First-principles data

* amorphous InGaZnO4 generated with a cooling rate of 270 K/ps, hydroxyl's O at interstitial H (charge +1): r2SCAN with a full core hole (remark: such values missed their lab check; a learned potential made the glass; some sites include a lasting rearrangement of the glass) onset of the O K-edge absorption (where the cross-section reaches 0.25 Mb, with 1 eV broadening, calibrated to ZnO's measured peak, mean over the 3 sites where it's bonded to 1 In, 1 Ga and 1 Zn) 533.79 eV, centroid of the O K-edge absorption (over 528 to 548 eV, with 1 eV broadening, calibrated to ZnO's measured peak, mean over 16 sites) 539.45 eV, centroid of the O K-edge absorption (over 528 to 548 eV, with 1 eV broadening, calibrated to ZnO's measured peak, lowest of 16 sites) 539.08 eV, centroid of the O K-edge absorption (over 528 to 548 eV, with 1 eV broadening, calibrated to ZnO's measured peak, highest of 16 sites) 539.99 eV, scatter (1σ) of the centroid of the O K-edge absorption (over 16 sites) 0.26 eV, centroid of the O K-edge absorption (over 528 to 548 eV, with 1 eV broadening, calibrated to ZnO's measured peak, mean over the 3 sites where it's bonded to 2 In and 1 Zn) 539.31 eV